Simulation summary

According to harmonic transition-state theory on optB88-vdW//rev-vdW-DF2, the surface reaction CH3OH_ads → CH3O_ads + H_ads on Mo(321) with 2.7 × 10¹⁴ cm⁻² of preadsorbed CH2CHCH2 (cell cross-section 1.11 nm^2) (remark: the same calculation in rev-vdW-DF2 missed its lab check on clean surfaces' barriers; the layer rearranges into a higher form than its reference, and a lower one may exist) has a log10 of the backward rate constant in s⁻¹ (300 °C, per site at unit coverages) of -2.9.
According to harmonic transition-state theory on optB88-vdW//rev-vdW-DF2, the reaction Rh(cyclo[CH2CHCHCHCHCH])(MeCp)* → Rh(MeCp)* + cyclo[CH2CHCHCHCHCH]* on Rh(100) (remark: the same calculation in rev-vdW-DF2 missed its lab check on barriers; a ligand is bound by another atom than usual; an adsorbate's ring lies on the surface, and has nearly left its metal; the barrier may be too low, as DFT didn't follow the whole path) has a log10 of the backward rate constant in s⁻¹ (300 °C, per site at unit coverages) of 5.5.
At the harmonic transition-state theory on optB88-vdW//rev-vdW-DF2 level, surface decomposition of RuO(chd)* to Ru(chd)* + O* on Ru(10-11) (chd: 1,3-cyclohexadiene) (remark: the same calculation in rev-vdW-DF2 missed its lab check on barriers; an adsorbate's ring lies on the surface, and has nearly left its metal) shows a log10 of the backward rate constant in s⁻¹ (300 °C, per site at unit coverages) of 7.4.